DFT results

transition-state theory on PBEsol with r²SCAN+rVV10's prefactor run on a single Al adatom on Mo(211) (remark: the same calculation in r2SCAN+rVV10 missed its lab check on barriers; the prefactor is assumed, and may be tenfold off) finished: per-path rate constant for adatom exchange with a surface atom at 25 °C = 5.2e-16 s⁻¹, per-path rate constant for adatom exchange with a surface atom at 100 °C = 2.1e-10 s⁻¹, per-path rate constant for adatom exchange with a surface atom at 250 °C = 0.00053 s⁻¹, per-path rate constant for adatom exchange with a surface atom at 400 °C = 1.9 s⁻¹
DD-PBE0 on HSE06 geometries run on Si2N2O (Cmc21), Al on Si's site next to P on Si's site, charge -1, spin 1/2, about C1 symmetry (remark: this charge is never the stable one) finished: N↑ − N↓ summed over all Al atoms = 0.00 electrons, N↑ − N↓ summed over all N atoms = 0.30 electrons, N↑ − N↓ summed over all O atoms = 0.21 electrons, N↑ − N↓ summed over all P atoms = 0.45 electrons, N↑ − N↓ summed over all Si atoms = 0.05 electrons
HSE06 on r²SCAN geometries run on amorphous InGaZnO_x (In/Ga/Zn molar ratio 5/1/3), Zn atom (bonded to 5 O; 3.18 Å from the defect) at interstitial H (charge -1; as H on metal; nearest metals In at 1.8 Å, In at 1.9 Å, Zn at 2.8 Å, Ga at 2.9 Å and Zn at 3.2 Å) (remark: such values missed their lab check; a learned potential made the glass; usually not the lowest form at this charge) finished: ⁶⁷Zn C_Q = -16.4 MHz
r²SCAN+rVV10 run on (101) surface of α-cristobalite SiO2 with a single-silanol density of 4.9 nm⁻², C atom (in C2H4Ga; bonded to 2 H, C and Ga; one of 2 alike) of the adsorbed product of the step O-GaEt2* → O-Ga(CH2CH2)* + C2H6 (earlier: GaEt3 binds at O-H and loses Et as C2H6), coverage 0.61 per nm² (remark: the product may have lower forms) finished: internuclear distance of the carbon-hydrogen bond = 1.09 Å, interatomic distance between bonded C atoms = 1.60 Å, internuclear distance of the carbon-gallium bond = 1.97 Å, height z (z = 0 at the top heavy atom of the adsorbate-free surface) = 2.0 Å
harmonic transition-state theory on RPBE//rev-vdW-DF2 run on the reaction Si3H8* → SiH3SiH2* + SiH3* on Ni/Si-terminated NiSi(111) precovered with 1.7 CH2CHCH2 per nm², 1.16 nm² cell (remark: getting through the layer probably has a higher barrier; the saddle is mainly another motion than the bond's breaking; the reactant is unbound in this method, so this means little) finished: lg(k_fwd/s⁻¹) at 200 °C = 3.5, lg(k_fwd/s⁻¹) at 300 °C = 4.7, lg(k_fwd/s⁻¹) at 400 °C = 5.6
PBEsol ΔSCF on r²SCAN+rVV10 geometries run on β-Si3N4 (0001) facet functionalized with OH at 6.0/nm² and NH at 6.0/nm², Ta atom (in C16H40N4Ta, which has no bond to the surface; bonded to 4 N) of reacted Ta(NtBu)(NEt2)3 (turned into C16H40N4Ta (with H from the slab, with no bond to the surface)), coverage 0.67 per nm² (remark: its lab check passed, but had no case like this; the surface is metastable, as it has a lower form; its calibration, in a metal, may not carry over; other products may be lower; less sure for a transition metal in a compound) finished: EB(Ta 4f7/2) (adsorbate-free surface E_vac = 0, calibrated to one experimental line) = 29.73 eV
r²SCAN-D4//ωB97X-D3(BJ) run on the gas-phase dissociative ionization e⁻ + GeCl(NMe2) → GeCl + NMe2⁺ (rearranged) + 2 e⁻ (remark: not checked against measurements) finished: Eth (thermochemical, 0 K) = 9.16 eV
PBEsol (partly with r²SCAN force constants) + T-matrix and Boltzmann transport run on monoclinic hafnium oxide, nitrogen incorporated on the oxygen sublattice, threefold O site, charge +4, 1 unpaired electron, N relaxed off the site, like an interstitial beside a vacancy, no free-carrier scattering, 1e20 defects/cm³ (remark: the same calculation in r2SCAN missed its lab check on dopants that give free carriers; the defect's scattering is probably a little low; leaves out scattering by the defect's spin or reorientation; the host's anharmonic force constants fit less well than usual) finished: ⟨τph-def⁻¹⟩ at 1.5 THz (IFC perturbation only) = 11 ns⁻¹, ⟨τph-def⁻¹⟩ at 2 THz (IFC perturbation only) = 36 ns⁻¹, ⟨τph-def⁻¹⟩ at 3 THz (IFC perturbation only) = 100 ns⁻¹, ⟨τph-def⁻¹⟩ at 4 THz (IFC perturbation only) = 130 ns⁻¹, ⟨τph-def⁻¹⟩ at 6 THz (IFC perturbation only) = 160 ns⁻¹, ⟨τph-def⁻¹⟩ at 8 THz (IFC perturbation only) = 170 ns⁻¹